| crystal | space group | system | method | remark | result |
|---|---|---|---|---|---|
| AlGa3P2As2 | Fmm2, no. 42 | neutral arsenic vacancy (VAs), pure-element reservoirs, 32-atom supercell | rMS-RPBEl | doubtful: it includes the strain energy of another functional's geometry | formation enthalpy 3.31 eV |
| AuNb3 | P4/mmm, no. 123 | - | DFT (r2SCAN) | - | electronic density of states near the Fermi level (within about 0.2 eV) 0.894 states/eV per atom; mean magnitude of the group velocity on the Fermi surface 3.907 10⁵ m/s |